Simulation summary

| compound | space group | system | functional | result |
|---|---|---|---|---|
| TiSn2S4Se2 | Cm, monoclinic | - | MACE-MPA-0+D3(BJ) (machine-learned potential) | formation energy -0.75 eV/atom |
| Sc3InGa2N6 | Cm, monoclinic | - | DFT-PBEsol | shear modulus (Hill average) 112.1 GPa; Young's modulus (Hill average) 284.7 GPa; highest zone-centre vibration of the computed cell 656.5 cm⁻¹; Poisson's ratio (Hill average) 0.270; longitudinal speed of sound in a polycrystal 7.669 km/s; transverse speed of sound in a polycrystal 4.305 km/s |
| WGeSi | I4mm, tetragonal | (1 1 0) surface, 7.0 Å film | r2SCAN+D3(BJ)-ATM | work function 4.34 eV |
| Ca2SbCl | P3m1, trigonal | (11-20) surface, 6.9 Å film | DFT (LDA) | ionization potential 4.01 eV |